PBEsol predicts that a neutral Sc vacancy (site 3 of 3) in Sc5NO5 (space group C2/m) (33-atom cell) has an electronic DOS in a window of about ±0.4 eV centered on the Fermi energy of 0.191 states/eV per atom.

HSE06 gives the Ag$_{Rh}$ defect in ScHfRhZn (space group F$\bar{4}$3m, cubic) (1 in 8) (remark: doubtful: it includes the strain energy of another functional's geometry) a ΔE$_{sub}$ of 2.03 eV.

LAK predicts that the V$_{Pt}^{0}$ defect (next to 9 Pt and 3 W) in WPt$_5$ (space group R32, rhombohedral) (24-atom cell) has an electronic DOS in a window of about ±0.4 eV centered on the Fermi energy of 0.775 states/eV per atom.

MACE-MPA-0 (machine-learned potential) predicts that Ir3Rh5 (space group P4/mmm) has a bulk elastic modulus of 347 GPa.

PBEsol predicts that the Pt$_{Rh}$ defect (9-fold site) in YRh$_4$Ga$_6$ (space group P$\bar{6}$m2, hexagonal) (1 in 12) has an electronic DOS in a window of about ±0.4 eV centered on the Fermi energy of 0.387 states/eV per atom.

HSEsol gives the (010) La$_6$NO$_5$ surface (space group C2/m, monoclinic) (10.9 Å film) (remark: doubtful: it includes the strain energy of another functional's geometry) a surface energy σ of 1.36 J m-2.

r²SCAN predicts that the V$_{H}^{0}$ defect in Ba$_2$SeH$_2$ (space group P$\bar{3}$m1, trigonal) (30-atom cell) has a calculated largest gap near E$_F$ of 2.099 eV and a calculated energy of the lowest unoccupied state relative to the highest occupied state of 0.110 eV.

PBEsol gives 9R perovskite BaSiO$_3$ a formation enthalpy of -2.92 eV per atom. In experiments on BaSiO3 (P212121), the formation enthalpy is -3.3655 eV/atom (298 K).

HSE06+D3(BJ) gives a sheet of PdSnSe4 (space group P2/m) (3 layers) a VBM depth below vacuum of 5.74 eV.

PBEsol predicts that the Al$_{Si}$ defect in Hf$_2$IrSi$_2$ (space group C2/m, monoclinic) (1 in 12) has a ΔE$_{sub}$ of 0.85 eV.

r²SCAN predicts that the (010) Pb$_4$SnS$_4$Se surface (space group Cm, monoclinic) (8.4 Å film) has a surface energy σ of 0.22 J m-2.

r²SCAN gives the (001) surface of CoNi2Al2 (space group I4/mmm) (7.2 Å film) a ⟨d$_{NN}$⟩ of 2.414 Å, a distance between the top and bottom atomic planes of the slab of 5.649 Å and a shortest interatomic distance of 2.402 Å.